Computed values

[one-shot HSE06 on r2SCAN+rVV10 orbitals and geometries] slab model of the monoclinic HfO2 (100) surface (P21/c, free-standing, 6 cation layers), with 1 H2O taken up on each face per 27 Å² cell (remark: not checked against measurements; sensitive to the arrangement of H; the k-mesh can miss a band edge): Eea relative to the bulk conduction-band edge (mean of both sides) = 1.91 eV
[DFT-PBEsol] W [Im-3m], Zn on W's site at the 1/2⟨111⟩ edge dislocation, Burgers vector 1/2⟨111⟩, line along ⟨112⟩, glide plane (110), one defect per 7.7 Å of line (remark: the same calculation in r2SCAN missed its lab check): defect–dislocation interaction energy, with attraction counted as positive = 1.08 eV
[r2SCAN+rVV10] a 6-atom Ag cluster on Si(111), with one CH3 on each top Si atom, lowest heaped or upright form (remark: may include a change of the surface itself): smallest Ag-Ag separation within the cluster = 2.66 Å, shortest interatomic distance to H in the surface = 2.52 Å, net atomic charge summed over the cluster, Bader method = 0.06 e, net Hirshfeld spin moment of the cluster = 0.0 μ_B, E_adh (vs. isolated cluster at its as-adsorbed geometry, positive if bound) = 1.01 eV
[scalar-relativistic ωB97M-V] free pair of neutral nitrogen and selenium atoms, lowest electronic state found, relative to the separate atoms (remark: not checked against measurements): interatomic potential at 0.125 Å = 11205.2 eV, interatomic potential at 0.15 Å = 8063.1 eV, interatomic potential at 0.2 Å = 4612.3 eV, interatomic potential at 0.25 Å = 2938.6 eV, interatomic potential at 0.3 Å = 2001.1 eV, interatomic potential at 0.35 Å = 1368.8 eV
[binary-encounter-Bethe (BEB) theory on Hartree-Fock orbitals with an ωB97M-V threshold] gaseous InEtCl, name: chloro(ethyl)indium (remark: not checked against measurements): total ionization cross section at an incident electron energy of 50 eV = 12.4 Å², total ionization cross section at an incident electron energy of 70 eV = 13.0 Å², total ionization cross section at an incident electron energy of 100 eV = 12.6 Å², total ionization cross section at an incident electron energy of 200 eV = 9.98 Å², total ionization cross section at an incident electron energy of 500 eV = 5.93 Å², total ionization cross section at an incident electron energy of 1000 eV = 3.63 Å²
[PBE0-D3(BJ)//ωB97X-D3(BJ)] dissociation of gaseous Pb(OH)4 into Pb(OH)3 and OH (remark: not checked against measurements): energy required to break the bond at T = 0 K = 2.31 eV
[r2SCAN+rVV10] anatase polymorph of TiO2 with 1 O-site vacancy and substitution of 2 Ti by Lu per 16 formula units, lowest arrangement found, stress-free, space group P1 (remark: not checked against measurements; 4f levels left out): fractional contribution of oxygen to the valence band edge = 0.95, relative contribution of Ti orbitals to the CB edge = 0.97
[transition-state theory on rev-vdW-DF2//r2SCAN+rVV10] amorphous TiO2 surface with an OH density of 4.1 nm⁻², reaction MoCl5 → MoCl4* + Cl* at a full inhibitor layer of aniline (bound by aniline + OH* → C6H6N* + H2O; 2.7 per nm²), less one molecule per cell,, 1.46 nm² cell, gas at 10 Pa (remark: not checked against measurements; one patch of a glass that a learned potential made; with estimated vibrations): log10 of the first-order rate constant for reaction of the adsorbed species, in s⁻¹, at 400 °C = 4.8